| Compound | System | Functional | Remark | Result |
|---|---|---|---|---|
| Si interstitial in a-Cu$_{50}$Ta$_{50}$ | relaxed from the largest voids, mean over sites | r2SCAN | not checked against measurements; a learned potential made the glass | solution energy with bulk silicon as the reference state -0.70 eV |
| two-atom system of uncharged Sc and Pb in free space | lowest electronic state found, classical scattering by the repulsive part of the potential, by centre-of-mass energy | scalar-relativistic LDA | not checked against measurements | momentum-transport cross section for collisions at 100 eV 4.93 Å²; momentum-transport cross section for collisions at 300 eV 3.01 Å²; momentum-transport cross section for collisions at 1000 eV 1.62 Å²; momentum-transport cross section for collisions at 3000 eV 0.853 Å² |
| threefold-coordinated N with a dangling bond (bonded to two Si and one Ga) near Si$_{3}$N$_{4}$/Al$_{0.25}$Ga$_{0.75}$N interfaces on polar Al$_{0.25}$Ga$_{0.75}$N faces | 1.1 Å into the amorphous Si3N4 from interface 1, the metal face, (0001), of Al0.25Ga0.75N against Si3N4, total charge 0, reaction: N• + H2 → N-H + H | r2SCAN+rVV10 | one path at one site in one model; the released atom ends up bonded, not free; more than one step, with one saddle converged; not checked against measurements | forward activation energy 0.18 eV; barrier height for the reverse reaction 1.89 eV |
| a Si dangling bond (backed by two Si and one Ge) near the interface of HfO2/SiO2 on Si0.75Ge0.25(001) strained to Si | 0.4 Å into the Si0.75Ge0.25 from interface 1, the upper (001) face of Si0.75Ge0.25 against SiO2, total charge +1, reaction: Si-H + H in a bond of the channel → bare Si + H2 | HSE06 | one path at one site in one model; this method missed its lab check | saddle-point energy referenced to the lone neutral dangling bond, a free H$_{2}$ molecule and a hole at the Si$_{0.75}$Ge$_{0.25}$ VBM 0.64 eV; energy of the final configuration relative to an isolated uncharged dangling bond, H$_{2}$ in vacuum and a hole at the valence-band maximum of Si$_{0.75}$Ge$_{0.25}$ 0.06 eV |
| the reaction CH2NH2* → CHNH2* + H* on Mo(111) | - | r2SCAN+rVV10//rev-vdW-DF2 | not checked against measurements | surface reaction energy ΔE, each adsorbate in its own cell 0.02 eV |
| Cu$_{2}$O(100) with 5.6 bridging OH per 100 Å² (model for the native oxide on copper) | reaction [C5H7O2]* + Hf(NMe2)4 → NMe2* + [C5H7O2]Hf(NMe2)3* (Hf(NMe2)4 = tetrakis(dimethylamido)hafnium) at a full inhibitor layer of acetylacetone (enol) (bound by Hacac + OH* → C5H7O2* + H2O; 2.8 per nm²), 1.43 nm² cell, gas at 10 Pa | transition-state theory on optB88-vdW//r2SCAN+rVV10 | not checked against measurements; a surface atom is drawn up, over an unknown barrier; from a constrained structure, not a true saddle; in the adsorbed product the ligand only bridges to the surface; the product can fall back, so it assumes a further step that takes 1 s; with estimated vibrations | log10 of the site-normalised net rate (s⁻¹) at 150 °C, parallel reactions not considered -18.8; log10 of the site-normalised net rate (s⁻¹) at 250 °C, parallel reactions not considered -17.1; log10 of the site-normalised net rate (s⁻¹) at 350 °C, parallel reactions not considered -17.3 |
| gaseous HfCl2(NMe2)⁻ | singlet, anion of: dichloro(dimethylamido)hafnium | ωB97X-D3(BJ) | - | r(Hf-Cl) (center to ligand) 2.409 Å; Hf–N distance 2.035 Å; Cl–Hf–Cl interatomic angle 141 degrees; smallest Cl–Hf–N bond angle 109 degrees; largest ∠Cl–Hf–N 110 degrees |
| Si substituting for Cu at the metastable form of the coincidence interface of Al-terminated θ-CuAl2(001) with Ta-terminated WC-type TaN(0001) | most stable site, one solute atom per 1.08 nm², matched at 3:15 surface cells, rotated by 15°, TaN strained by 0.1% and -3.7% | r2SCAN | an idealized interface, with no sites tried inside the TaN; the clean interface may be only metastable | distance from the Si solute to the nearest Cu atom 2.27 Å; distance from the Si solute to the nearest Ta atom 2.62 Å; distance from the Si solute to the nearest Al atom 2.66 Å; atomic volume of the Si solute (Voronoi) 15.4 Å3 |
| H absorbed interstitially just under the (110) surface of W | 1.8 H atoms/nm², most stable site 2.15 to 4.3 Å deep | rev-vdW-DF2 | - | maximal displacement magnitude among host atoms 0.10 Å; elastic strain energy stored in the host lattice 0.21 eV |
| α-cristobalite SiO2(101) with 4.9 Si-H per nm² | recoil ejection of SiH from the surface, kick along the outward normal to the group SiH as a whole, which has 3 Si-O bonds to the surface and whose Si lies 1.35 Å below the highest atom, 1.63 nm² cell at 0 K, one trajectory after a recoil of 23.13 eV | r2SCAN molecular dynamics | - | F$_{restoring}$ on SiH at t = 4.42 fs 10.03 eV/Å; F$_{restoring}$ on SiH at t = 9.01 fs 12.34 eV/Å; F$_{restoring}$ on SiH at t = 14.61 fs 8.66 eV/Å; F$_{restoring}$ on SiH at t = 21.82 fs 4.76 eV/Å; F$_{restoring}$ on SiH at t = 30.76 fs 3.14 eV/Å; F$_{restoring}$ on SiH at t = 42.21 fs 1.99 eV/Å |
| hydroxylated m-HfO$_{2}$($\bar{1}$11) with 2.3 terminal and 2.3 bridging OH groups per nm² | band of the bend of OH bonded to two Hf (the highest in wavenumber of 5 such; one mode per cell) at the reacting site after the step O-H* + HfI4 → O-HfI3* + HI, 1.3 nm² cell | r2SCAN+rVV10 | such values missed their lab check in r2SCAN+rVV10; the product may have lower forms | harm. freq. 1114 cm⁻¹; harmonic frequency ω of the deuterated analog (D for H) 809 cm⁻¹ |
| perovskite SrZrO3 | stress-free, space group Pnma, pseudocubic axes a ≤ b ≤ c, single domain at 0 K and fixed strain | r2SCAN+rVV10 with PBEsol's Born charges and ε∞ | - | static dielectric constant ε$_{0}$ in the a direction 35.8; b-axis static dielectric constant 33.7; ε$_{c}$(0) 33.7 |